We ran HSE06 (relaxed in HSE06) on interstitial H in amorphous In-Ga-Zn oxide (In:Ga:Zn = 2:1:1) (171-atom sample no. 4, Fermi level at the conduction band minimum, against ½H2) (remark: a learned potential made the glass; not checked against measurements; includes a lasting rearrangement of the glass) and found that its formation energy at the most stable site (charge -1, as a hydroxyl beside two trapped electrons) is -0.06 eV.

We ran r²SCAN + a Boltzmann size-effect model on C54 titanium digermanide (Fddd) (averaged over crystallographic orientations, no grain boundaries, Fuchs-Sondheimer p = 0, c > b > a) (remark: not checked against measurements; its bulk resistivity comes from a calculation that missed its lab check) and found that its thin-film resistivity at 295 K (5 nm thick) is 27.8 μΩ cm, its thin-film resistivity at 295 K (10 nm thick) is 21.0 μΩ cm, its thin-film resistivity at 295 K (20 nm thick) is 17.3 μΩ cm and its thin-film resistivity at 295 K (50 nm thick) is 15.1 μΩ cm.

We ran scalar-relativistic r²SCAN on an isolated pair of neutral Cl and Hg atoms (lowest electronic state found, classical scattering by the repulsive part of the potential, Hg striking Cl at rest, by laboratory energy) (remark: not checked against measurements) and found that its nuclear stopping cross section (at 666 eV) is 741 eV Å², its nuclear stopping cross section (at 1998 eV) is 1380 eV Å², its nuclear stopping cross section (at 6658 eV) is 2520 eV Å² and its nuclear stopping cross section (at 19975 eV) is 3870 eV Å².

We ran RPBE on the Σ5 (210)[001] symmetric tilt grain boundary in CsCl-type IrAl (remark: not checked against measurements) and found that its grain boundary energy is 1.252 J/m².

When H at the coincidence interface of Cu(111) with bcc Ta(110) (one solute atom per 0.78 nm², matched at 14:10 surface cells, rotated by 10.2°, Ta strained by 3.1% and -2.7%) is calculated with DFT-PBEsol (remark: the same calculation in r2SCAN missed its lab check; an idealized interface, with no sites tried inside the Ta; the conductor would break within itself first), the Rice-Wang change in the work of separation per solute atom (negative if embrittling) (solute on the Cu fracture surface) is 0.02 eV.

We ran HSE06 on r²SCAN+rVV10 geometries on zinc-blende-type Ga0.75Sc0.25N alloyed with B at a cation fraction of 16.7% (no applied stress, one SQS realization with cell contents Ga28Sc12B8N48) (remark: not checked against measurements) and found that its energy relative to the wurtzite phase is 31.2 meV per formula unit.

We ran optB88-vdW//rev-vdW-DF2 on NbBr3_ads → NbBr2_ads + Br_ads on silicon-terminated NbSi2(10-12) (remark: this method puts whole depositions too far uphill; the surface itself rearranges) and found that its reaction energy (each species adsorbed separately) is -0.11 eV.

When N_i-O_i in 4H-silicon carbide (4H polytype, charge 0, spin 1/2, about Cs symmetry, nucleus: C with 1 N at 1.35 Å, 1 O at 1.36 Å and 2 Si at 1.89 Å, 1.35 Å from the atom with the most spin) is calculated with r²SCAN on HSE06 geometries (remark: this charge is never the stable one; in a test radical the isotropic part was over 25% off the all-electron value), the isotropic ¹³C hyperfine coupling a is -3.08 MHz and the axial ¹³C hyperfine coupling b (A∥ = a + 2b) is 21.0 MHz.

When non-defect Ga-O bond near the interface of a-InGa3Zn2O8 covered by a-HfO2 (1.6 Å into the amorphous InGa3Zn2O8 from interface 2, total charge 0, reaction: Ga-O + H2O → Ga-OH + H-O) is calculated with r²SCAN + transition-state theory with a kT/h prefactor (remark: one path at one site in one model; not checked against measurements), the log10 of the zero-point-corrected forward rate per second (at 125 °C) is -15.9, the log10 of the zero-point-corrected forward rate per second (at 400 °C) is -3.9, the log10 of the zero-point-corrected reverse rate per second (at 125 °C) is -14.4 and the log10 of the zero-point-corrected reverse rate per second (at 400 °C) is -3.0.

When a Hf atom (bonded to 4 Cl, and to 2 O of the surface) of intact adsorbed HfCl4 on a-SiO2 with CH3 bonded to surface Si at 4.1 groups/nm² (0.69 nm⁻² coverage) is calculated with r²SCAN ΔSCF on r²SCAN+rVV10 geometries (remark: not checked against measurements; one small patch, and a learned potential made the glass; at best metastable, as a reacted form is lower; less sure for a transition metal in a compound), the core-level Hf 4f7/2 binding-energy shift (relative to Hf bonded to 4 Cl in gaseous HfCl4) is -2.06 eV, the initial-state part of the Hf 4f7/2 shift (relative to Hf bonded to 4 Cl in gaseous HfCl4) is -1.26 eV and the final-state (screening) part of the Hf 4f7/2 shift (relative to Hf bonded to 4 Cl in gaseous HfCl4) is -0.80 eV.

We ran PBE0-D3(BJ)//ωB97X-D3(BJ) on the gas-phase dissociative electron attachment e⁻ + InMe2(NHtBu) → InMe2⁻ + NHtBu (remark: not checked against measurements) and found that its thermochemical threshold energy at 0 K is 1.70 eV.

We ran ωB97X-D3(BJ) on gaseous CBrI3 (name: bromotriiodomethane) and found that its zero-point energy is 0.182 eV, its lowest harmonic wavenumber is 95 cm-1 and its highest harmonic wavenumber is 709 cm-1.